When a C atom (in C7H11HfN; bonded to H, 2 C and Hf; one of 5 alike) of the adsorbed product of the step O-Hf(C5H5)(NMe2)2* + H → O-Hf(C5H5)(NMe2)* + HNMe2 (earlier: HfCp(NMe2)3 binds at O-H and loses NMe2 as HNMe2) on α-cristobalite SiO₂(101) slab with single (Q3) silanols at a coverage of 4.9 nm⁻² (coverage = 0.61/nm2) is calculated with HSE06 ΔSCF on r2SCAN+rVV10 geometries (remark: its lab check passed, but had no case like this; the product may have lower forms), the core-level C 1s binding energy (from the vacuum level of the adsorbate-free surface, calibrated to one measured line) is 289.74 eV.